First-principles data

Compound; Space group; Functional; Reflectivity at 450 nm [%]; Reflectivity at 550 nm [%]; Reflectivity at 633 nm [%]; Reflectivity at 650 nm [%]
Zn2Au4Ca; I4/mmm; r2SCAN meta-GGA; 67; 70; 72; 71
Bi3RhCa; Amm2; r2SCAN+rVV10; 51; 56; 63; 62
Sn3AlPd4Y2; P-4m2; r2SCAN meta-GGA; 40; 43; 56; 57
IrLa2CaBa; P4/mmm; r2SCAN meta-GGA; 49; 54; 53; 54
Y2AuO2; I4/mmm; r2SCAN meta-GGA; 19; 9; 46; 47
Ni2Mg4La; Cmmm; r2SCAN meta-GGA; 67; 66; 67; 67
Sn3Rh2Ca2; C2/m; r2SCAN meta-GGA; 44; 46; 46; 46
PtIrCa6Sr2; Fm-3m; r2SCAN meta-GGA; 51; 48; 53; 52